Computed values

Formula  Space group  Case  Theory  Remark  Result
ZrTiN$_{2}$  R$\bar{3}$m, #166  (10$\bar{1}$0) slab, 3.6 Å thick film  GGA-PBEsol  doubtful: it includes the strain energy of another functional's geometry  E$_{surf}$ 3.0 J/m^2
NbRu3Al2  Cmmm  neutral Ru-on-Nb antisite, 24-atom cell  rev-vdW-DF2  -  mean density of states in a window of roughly ±0.4 eV centred on E$_{F}$ 0.570 states/eV per atom
C15 LuAl$_{2}$  -  -  r²SCAN  -  mean density of states in a window of roughly ±0.4 eV centred on E$_{F}$ 0.458 states/eV per atom
SrMn2P2  P-3m1  neutral Mn vacancy, 30-atom cell, from the pure elements  DFT-LDA  doubtful: it includes the strain energy of another functional's geometry  ΔE$_{f}$ 1.4 eV
BiSbSeS2  -  sheet  DFT-LDA  doubtful  VBM depth below vacuum 6.4 eV
LaNiBN  P4/nmm  Fe substituting for Ni, 1 in 8  r²SCAN  doubtful: it includes the strain energy of another functional's geometry  substitution energy 0.6 eV
SnSiO$_{4}$  Cmmm, #65  (010) slab, 6.4 Å thick film  DFT-LDA  -  electron affinity (EA) 6.1 eV
VS$_{2}$  P4$_{2}$/mnm, #136  (100) slab, 8.5 Å thick film  GGA-PBEsol  -  mean density of states in a window of roughly ±0.2 eV centred on E$_{F}$ 0.923 states/eV per atom